RPBE//rev-vdW-DF2 predicts that the decomposition of surface-bound SiCl4 to surface-bound SiCl3 and chlorine adatom on Rh(111) (remark: the saddle is mainly another motion than the bond's breaking) has an ETS relative to the gas-phase reactant of 1.20 eV.
transition-state theory on ωB97M-V//r²SCAN+rVV10 predicts that the reaction O-H* + HfCl4 → O-HfCl3* + HCl at a full inhibitor layer of butanoic acid (bound by nPrCOOH + OH* → C4H7O2* + H2O; 3.4 per nm²) on a-SiO2 slab with 4.1 surface OH per nm² (1.45 nm² surface unit cell, gas-phase pressure of 10 Pa) (remark: not checked against measurements; from a constrained structure, not a true saddle; one patch of a glass that a learned potential made; the slab has a lower form; with estimated vibrations) has a log10 of the site-normalised net rate (s⁻¹) at 150 °C, parallel reactions not considered of -11.1, a log10 of the site-normalised net rate (s⁻¹) at 250 °C, parallel reactions not considered of -6.4 and a log10 of the site-normalised net rate (s⁻¹) at 350 °C, parallel reactions not considered of -3.4.
PBE0-D3(BJ)/SMD//B3LYP-D4 predicts that the aqueous cleavage of the Si-O bond of SiH(SiH3)2-OH (a cluster model of silicon) by HF with H3O⁺ (explicit solvation by 3 extra waters, 1 molar etchant in preassociated form, associative channel) (remark: this method missed its lab check) has a relative Gibbs energy of the pre-reactive complex (25 °C, separated reactants as zero) of 24.0 kJ/mol, a ΔG(separated reactants → TS1) for Si-F formation with 3 H transfers at 25 °C of 46.6 kJ/mol, a ΔGIM relative to the sum of the isolated reactants (adduct intermediate, T = 25 °C) of 28.5 kJ/mol and a product-complex free energy at 25 °C, referenced to the free reactants of 10.2 kJ/mol.
r²SCAN-D4//ωB97X-D3(BJ) predicts that the gas-phase bond fission of ReI4 yielding ReI3 + I (remark: not checked against measurements) has a BDE(0 K) of 2.34 eV.
RPBE on r²SCAN+rVV10 geometries gives single Co atom on freestanding 1T-PtSe2 monolayer with one Se vacancy in the top Se layer (remark: not checked against measurements; from below, a trap on the path costs more to leave; assumes that the spin changes freely) an activation energy for passing through the sheet from above, starting from the landing site of 1.70 eV and a through-sheet diffusion barrier from below, starting at the landing site of 0.82 eV.
r2SCAN predicts that a gallium–nitrogen divacancy (V_{Ga}–V_{N}) in GaN (gallium(III) nitride) (total magnetization (μB): 1 for q = +3, 2 for q = +2) (remark: the spin is unsure; may be a broken-symmetry spin state; one charge would lose its carrier to a band; this method missed its lab check) has a (3+/2+) CTL above the VBM of -0.48 eV and a (3+/2+) CTL below the CBM of 2.84 eV.
LDA on PBEsol geometries predicts that randomly placed Ni atoms on Si sites in NiSi2 (Fm-3m) (12.1 per 100 lattice sites, or 18% of the Si sites) has a density of states at the Fermi level of 0.40 states/(eV atom).
ωB97X-D3(BJ) predicts that gaseous Mo(NtBu) (name: (tert-butylimido)molybdenum) (remark: a ground state's spin is unsure) has a zero-point energy correction of 3.455 eV.
r²SCAN on r²SCAN+rVV10 geometries predicts that intact adsorbed SiMe3(OEt) on HfO2(-111) (monoclinic, hydroxylated, 2.3 terminal OH nm⁻² + 2.3 bridging OH nm⁻²) (adsorbed at an areal density of 0.76/nm²) has an E_vac(with adsorbate) − E_vac(without adsorbate) of -0.64 eV.
a mean-field microkinetic model on r²SCAN+rVV10//rev-vdW-DF2 (worse than guessing on published processes) gives two-step (AB) thermal ALD of Ir on single-crystal Ir(211), A = Ir(CH2CHCH2)3, B = H2O (doses: 10 Pa for 2 s then 100 Pa for 10 s, with 5 s purges) (remark: this model missed its lab check; every site acts as a step edge in the model; the precursor already loosens a ligand as it lands; the model has no sink for the precursor's carbon, so any that stays limits growth; unlimited, CVD-like growth from an endless supply of gas, with solid C favoured) a net number of Ir atoms deposited per unit area per cycle at 400 °C of 33 atoms/nm².
r2SCAN predicts that an O atom (of a hydroxyl; neighbours In at 2.27 Å (which has 5 O), In at 2.31 Å (6 O), In at 2.31 Å (5 O); H at 0.997 Å; 1.0 Å from the defect) at interstitial H (charge -1; as a hydroxyl; nearest metals In at 2.6 Å, In at 2.6 Å, Ga at 2.7 Å, Ga at 2.8 Å and In at 2.8 Å) in underdense amorphous InGaZnO4 of density 5.24 g/cm³ (remark: not checked against measurements; a learned potential made the glass; metals trap two of the electrons, and in HSE06 such forms are almost never as stable as charge +1; without the cell's charged background, about 0.2 eV higher per unit of positive charge; with the core hole its sign may differ) has an initial-state O 1s core-level binding energy shift relative to the O average in the defect-free film of 0.81 eV and an initial-state contribution to the O 1s binding energy shift, referenced to the same atom with no defect present of 0.51 eV.
r²SCAN+rVV10 predicts that free-standing 2H-MoTe2 monolayer with an adsorbed Sn atom (remark: not checked against measurements) has a binding energy of the free neutral atom to the sheet (positive if bound) of 1.20 eV.
r²SCAN+rVV10 gives adsorbed CO on the clean p(2×2)-reconstructed Si0.5Ge0.5(100) surface with buckled dimers (non-dissociative adsorption, θ = 0.82 nm⁻²) (remark: this method missed its lab check; one random arrangement of the alloy) a binding energy to the surface (negative if bound) of -1.13 eV.
HSE06 (relaxed in HSE06) predicts that H_i in a-Ga-Zn-O (Ga:Zn = 1:2) (mean of the samples) (remark: a learned potential made the glass; the activation energy is too high, to judge by measurements) has a long-range migration barrier from the lowest-energy site, charge state +1 of 1.44 eV.
detailed balance with unit sticking on r²SCAN+rVV10//rev-vdW-DF2 predicts that SiHF3 adsorbed on Ru/Si-terminated CsCl-type RuSi(110) (remark: the same calculation in rev-vdW-DF2 missed its lab check on binding energies; a pose with a barely broken bond is lower; some starts fell apart, so it may be short-lived) has a log10 of the rate constant for desorption in s⁻¹ at 200 °C of 12.8, a log10 of the rate constant for desorption in s⁻¹ at 300 °C of 13.1 and a log10 of the rate constant for desorption in s⁻¹ at 400 °C of 13.3.
r²SCAN+rVV10 gives a slab model of the tetragonal Hf0.5Zr0.5O2 (001) surface (P42/nmc, free-standing, 6 cation layers) (hkl relative to a 3.6 Å × 3.6 Å × 5.2 Å cell, alternating Hf and Zr cation planes, each surface covered with 1 NH3 per 26 Å² cell) (remark: not checked against measurements; the film left that phase as it relaxed, and what it became depends on the search) an effective coordination number (ECoN) of cation layer 1, counted from the surface (average of the two surfaces) of 5.3, an effective coordination number (ECoN) of cation layer 2, counted from the surface (average of the two surfaces) of 6.35 and an effective coordination number (ECoN) of cation layer 3, counted from the surface (average of the two surfaces) of 6.5.
ωB97M-V//r²SCAN+rVV10 predicts that AlMe3 adsorbed on bare tetragonal SrTiO3(001), SrO-ended (non-dissociative adsorption, θ = 0.83 nm⁻²) (remark: not checked against measurements; the real surface's reconstruction is left out) has an adsorption energy referenced to half a gas-phase Al2Me6 dimer of -2.74 eV.
r2SCAN gives β-Ga2O3 (space group C2/m) doped with 6.3×10²⁰ cm⁻³ Zr substituting for 1.67% of the Ga (periodically repeated neutral dopants, site with 6 O neighbors, r2SCAN lattice constants of the pristine host, no SOC) (remark: not checked against measurements) a free-electron-to-donor ratio n/ND of 1.
B2GP-PLYP-D3(BJ)//ωB97X-D3(BJ) gives the gas-phase dissociative ionization e⁻ + PdCpF → PdF + Cp⁺ + 2 e⁻ (remark: not checked against measurements; a ground state's spin is unsure) a minimum energy thermochemically required for the reaction at 0 K of 10.58 eV.
scalar-relativistic Hartree-Fock predicts that an isolated pair of neutral P and Br atoms (lowest electronic state found, classical scattering by the repulsive part of the potential, by centre-of-mass energy) (remark: not checked against measurements) has a momentum-transfer cross section at 100 eV of 3.82 Å², a momentum-transfer cross section at 300 eV of 2.16 Å², a momentum-transfer cross section at 1000 eV of 1.05 Å² and a momentum-transfer cross section at 3000 eV of 0.492 Å².
r²SCAN ΔSCF on r²SCAN+rVV10 geometries gives an F atom (bonded to C; 1.7 Å above the adsorbate-free surface's top heavy atom; one of 3 alike) of intact adsorbed hexafluoroacetylacetone (enol) on NH2/NH-terminated β-Si3N4(0001) with 6.0 NH2 nm⁻² and 6.0 NH nm⁻² (adsorbed at an areal density of 0.67/nm²) (remark: not checked against measurements; at best metastable, as a reacted form is lower) a shift in fluorine 1s binding energy from that of fluorine bonded to carbon in Hhfac vapor at 1.34 Å from the neighboring heavy atom of -2.72 eV, an initial-state part of the F 1s shift (relative to F bonded to C in gaseous Hhfac, 1.34 Å from its heavy neighbour) of -1.58 eV and a final-state (screening) part of the F 1s shift (relative to F bonded to C in gaseous Hhfac, 1.34 Å from its heavy neighbour) of -1.14 eV.
harmonic transition-state theory on optB88-vdW//rev-vdW-DF2 gives the elementary step NH3* + I* ⟶ NH2* + HI* on Ni-terminated δ-phase Ni2Si(100) (axes b < a < c) (remark: the same calculation in rev-vdW-DF2 missed its lab check on barriers) a log10(kf/s⁻¹) at 200 °C, per site at unit coverages of -6.9, a log10(kf/s⁻¹) at 300 °C, per site at unit coverages of -3.6, a log10(kf/s⁻¹) at 400 °C, per site at unit coverages of -1.3 and a 300 °C reverse rate constant per site at unit coverages, log10(k/s⁻¹) of 9.9.
LDA gives the 8-formula-unit CaTiO3 perovskite supercell with 5 Zr substituted for Ti (one SQS realization, zero-stress geometry, s.g. P1, a ≤ b ≤ c in pseudocubic notation) (remark: not checked against measurements) a cell length a of 3.885 Å, a lattice parameter b of 3.887 Å, a lattice parameter c of 3.899 Å, a V/f.u. of 58.83 Å3, an average bond angle at the anions bridging octahedra of 146.8 ° and a maximum deviation of the cell angles from 90° of 2.0 °.
r2SCAN gives Ni migration by the vacancy mechanism in Mo2C (Pbcn) (on Mo's site, paired with a vacancy of Mo, axes a < c < b) (remark: not checked against measurements) a solute–vacancy binding enthalpy at 0 K (positive when the pair is bound) of 0.42 eV.
r2SCAN predicts that Ti_Hf in TiN(111)/o-Hf0.5Zr0.5O2/TiN(111) (O excess of 5.6 nm⁻²) (defect density 6.3×10¹³ cm⁻², site with O coordination number 7 in orthorhombic-phase Hf0.5Zr0.5O2, 7.7 Å from the outer plane of the electrode at interface 1) (remark: one site in one model; not checked against measurements) has a formation energy at the electrode's Fermi level (against hcp Ti and hcp Hf) of 0.92 eV.
r²SCAN+rVV10 predicts that m-ZrO2 (space group P21/c) with substitutional V at 12.5% of cation sites and N at 6.25% of anion sites (relaxed lattice parameters and positions (zero stress), one Zr28V4O60N4 SQS, no configurational averaging) has a monoclinic angle β of 98.1 ° and a V per cation of 34.90 Å3.
r²SCAN+rVV10 gives the reaction Si-N + NH3 → Si-NH2 + H-N of one molecule with one Si-N bond in Si2N2O in the amorphous state (at one 1.87 Å Si–N bond selected for a low-energy product, attacked Si coordinated by 1 O and 3 N, leaving N by 3 Si at 89° and 153° to that bond) (remark: a learned potential made the glass) a zero-point energy correction to the pre-reaction complex energy (relative to the free gas and the empty glass) of 0.16 eV and a ZPVE contribution to the reaction energy ΔEr (w.r.t. the gas-phase reactant and guest-free glass) of 0.13 eV.
BEEF-vdW on rev-vdW-DF2 geometries gives an ordered monolayer of the thiol C12H26S (R-SH → RS* + ½ H2, R = dodecyl) on bare (111)-oriented platinum surface (remark: this kind of calculation missed its lab check) a surface coverage that minimizes the energy per molecule (out of 3.75, 4.28 and 5) of 3.75 molecules/nm².
HSE06 gives a Ge dangling bond (backed by three O) near the interface of GeO2 on Ge(001) (3.7 Å into the amorphous GeO2 from interface 2, total charge 0, reaction: Ge• + H2 → Ge-H + H) (remark: one path at one site in one model; not checked against measurements) an initial-state energy relative to the isolated neutral dangling bond and gas-phase H2 of -0.01 eV, a transition-state energy, ETS, with the bare neutral dangling bond and H2 in the gas phase as the energy zero of 1.20 eV, a final-state energy relative to the isolated neutral dangling bond and gas-phase H2 of 0.99 eV and an energy of the separated products relative to the separated reactants of 0.98 eV.
r²SCAN with a full core hole gives an O atom (neighbours Ga at 1.80 Å (which has 4 O), Ga at 1.87 Å (4 O), Ga at 1.91 Å (5 O)) in amorphous 1:2:1 indium-gallium-zinc oxide (no defects, quench #1, broadening = 1 eV, energy calibrated to expt. ZnO peak) (remark: such values missed their lab check; a learned potential made the glass) an O K-edge onset energy (σ = 0.25 Mb) of 533.23 eV, a center of gravity of the O K-edge absorption from 528 to 548 eV of 539.07 eV, a position of the 1st of 2 absorption peaks at the O K edge of 535.4 eV and an O K-edge XAS peak position (peak 2 of 2) of 539.7 eV.
LDA gives P42/nmc tetragonal Hf0.5Zr0.5O2 containing 6.25% cerium on the metal sites (relaxed lattice parameters and positions (zero stress), one Hf15Zr15Ce2O64 SQS, no configurational averaging) (remark: the same calculation in r2SCAN+rVV10 missed its lab check; functionals disagree widely) a mean static relative permittivity at constant strain of 43.9, a smallest principal component of the clamped static dielectric tensor of 21.3, a middle principal static relative permittivity at fixed strain of 51.6 and a greatest principal value of the static relative permittivity tensor at zero strain change of 58.7.
HSE06-D3(BJ)//r²SCAN+rVV10 gives pyridine adsorbed on amorphous Al2O3 with 7.2 OH per nm² (1.11 nm² cell) (remark: not checked against measurements; includes a surface proton's move; one patch of a glass that a learned potential made; the slab has a lower form) an energy change on adsorption of the intact molecule (negative if bound) of -1.47 eV.